Computed values

formula & space group & system & measured & functional & result \\
\hline
AlTaO4 & I41md, #109 & - & - & r2SCAN & one-dimensional rms displacement of Al atoms at 298 K 0.062 Å; one-dimensional rms displacement of Ta atoms at 298 K 0.056 Å; one-dimensional rms displacement of O atoms at 298 K 0.066 Å \\
SnS2 & R-3m, #166 & holes & - & r²SCAN+SOC & Seebeck coefficient (1e+18 cm⁻³ doping, 300 K) 757 μV K⁻¹; Seebeck coefficient (1e+19 cm⁻³ doping, 300 K) 558 μV K⁻¹; Seebeck coefficient (1e+20 cm⁻³ doping, 300 K) 361 μV K⁻¹; Seebeck coefficient (1e+21 cm⁻³ doping, 300 K) 170 μV K⁻¹ \\
CsBa2SnS4Cl & I4/mcm, #140 & temp. 300 K & - & r²SCAN+rVV10 & grain-interior phonon thermal conductivity parallel to a at 100 nm grain size 0.79 W/(m K); intragranular κ_lat along the b axis (grain size 100 nm) 0.79 W/(m K); intragrain lattice thermal conductivity along c for a grain size of 100 nm 1.1 W/(m K) \\
La2Ta3O8S2 & Pnnm, #58 & temp. 600 K & - & r2SCAN & lattice heat conductivity 2.5 W/(m K); κ_lat without phonon-isotope scattering 2.6 W/(m K); polycrystalline lattice thermal conductivity (100 nm grain size) 2.1 W/(m K); lattice contribution to the thermal diffusivity 0.98 mm²/s; C_V per unit volume 2.60 MJ/(m³ K); heat-capacity-weighted phonon–phonon linewidth in per cent of frequency 4.5 \\
AgGa5S8 & P-42m, #111 & - & - & r2SCAN & k²_max (thickness-shear mode) 0.8 %; highest e_31,f under substrate clamping 0.13 C/m2; maximum energy harvesting figure of merit 0.26 GPa \\
Sc3AlO6 & Cmc21, #36 & - & - & r2SCAN & Sc phonon band center 278 cm^-1; Al phonon band center 483 cm^-1; O phonon band center 456 cm^-1 \\
MgZnTe2 & Pmn21, #31 & - & - & r2SCAN & NLO coefficient d_powder 14.8 pm/V; maximum SHG coefficient d for parallel pump and harmonic polarizations 29.8 pm/V; Miller δ 0.105 pm/V \\
RhSe2 & Pnma & - & RhSe2 (C2, Pa-3): superconducting temperature 6 K & PBEsol & electron-phonon interaction constant λ_el-ph 0.25; proportion of the total e-ph coupling strength λ carried by the three lowest-lying branches 13 %; superconducting T_c 0.00 K; superconducting critical temperature T_c (anisotropic calculation) 0.00 K; Sommerfeld constant γ including the electron-phonon factor (1 + λ) 2.8 mJ/(K² mol of formula units); N(E_F) for both spins 0.31 per eV per atom \\